First-principles data

## K2HfNbO6 (space group Fm-3m, #225), barium incorporated on the potassium sublattice (BaK), sublattice concentration 1/8
HSE06 results
substitution energy E_sub: -5.48 eV

## Na5CuO2Te (space group P4/mmm, #123), antimony incorporated on the tellurium sublattice (SbTe), sublattice concentration 1/4
HSE06 results
substitution energy E_sub: 2.71 eV

## ordered Ge0.125Si0.875 (space group P-4m2, #115), antimony incorporated on the germanium sublattice (SbGe), sublattice concentration 1/4
HSE06 results
remark: doubtful: it includes the strain energy of another functional's geometry
substitution energy E_sub: 1.14 eV

## TiMoTe4 (space group P-3m1), Bi substituting for Te (site 1 of 4), 1 in 24
r2SCAN+rVV10 results
substitution energy E_sub: 1.56 eV

## Ta3Al2C (space group P4132, #213), tin incorporated on the aluminum sublattice (SnAl), sublattice concentration 1/8
N12 results
remark: doubtful
substitution energy E_sub: 1.11 eV

## ordered Cd0.8Hg0.2S0.8Se0.2 (space group P1, #1), bismuth incorporated on the sulfur sublattice (BiS) (site 4 of 4), sublattice concentration 1/12
PET-OMat-S (machine-learned potential) results
substitution energy E_sub: 2.03 eV

## Nb3B2 (space group P4/mbm, #127), germanium incorporated on the niobium sublattice (GeNb) (6-fold site), sublattice concentration 1/18
PET-OMat-S (machine-learned potential) results
substitution energy E_sub: 3.08 eV

## ordered Cd0.75Hg0.25Te (space group Amm2, #38), sulfur incorporated on the tellurium sublattice (STe) (next to 4 Cd), sublattice concentration 1/16
HSE06 results
remark: doubtful: it includes the strain energy of another functional's geometry
substitution energy E_sub: -0.15 eV

## Cd4SSe2Te (space group Pma2), In substituting for Cd (next to 1 S, 1 Se and 2 Te), 1 in 16
HSE06 results
substitution energy E_sub: 1.11 eV

## Ba2PtInO6 (space group Fm-3m, #225), phosphorus incorporated on the oxygen sublattice (PO), sublattice concentration 1/24
HSE06 results
remark: doubtful: it includes the strain energy of another functional's geometry
substitution energy E_sub: 4.07 eV

## Y3Cu3Sb4 (space group I-43d, #220), sulfur incorporated on the antimony sublattice (SSb), sublattice concentration 1/16
r2SCAN+SOC results
remark: doubtful: it includes the strain energy of another functional's geometry
substitution energy E_sub: -0.10 eV

## TaNb2WS8 (space group Pmm2), Br substituting for S (next to 1 Nb and 2 Ta), 1 in 16
SCAN+rVV10 results
remark: doubtful: it includes the strain energy of another functional's geometry
substitution energy E_sub: -0.39 eV